First-principles data

Within HSE06, interstitial C near the interface of nitrided SiO2 on the polar faces of 4H-SiC (1.8 Å into the amorphous SiO2 from interface 1, the Si face, (0001), of 4H-SiC against nitrided SiO2, bonded to 1 C + 1 H at charge +2, bonded to 1 C + 2 Si at charge -2) (remark: one site in one model; its rebonding leaves an atom further out short of a bond; the defect moves or rebonds away from this site; not converged with the cell's size; this method missed its lab check) is found to have a Fermi level above the 4H-SiC VBM at which charge states +2 and 0 have equal formation energy of 0.59 eV, a depth of the +2/0 charge transition level below the conduction band edge of 4H-SiC of 2.54 eV, a defect level (+2/0) above E_V of a-SiO2 of 3.13 eV and a trap level (+2/0) below E_C of a-SiO2 of 4.34 eV.